Calculated properties

We ran HSE06 on ZnSbAs in P4₁2₁2 and found that its calculated minimum vertical gap between the valence and conduction bands is 1.38 eV.
We ran HSE06 on Zn₄H₂SCl₄ in Cmc2₁ and found that its calculated minimum vertical gap between the valence and conduction bands is 5.29 eV and its mass density is 2.71 g/cc.
We ran HSEsol on Cu₄CdZnO₈ in I4̄ and found that its calculated minimum vertical gap between the valence and conduction bands is 1.86 eV, its mass density is 6.76 g/cc and its energy above the convex hull of competing phases is 139 meV atom⁻¹.
When CaO₂ in Cmce is calculated with HSE06, the calculated minimum vertical gap between the valence and conduction bands is 5.21 eV.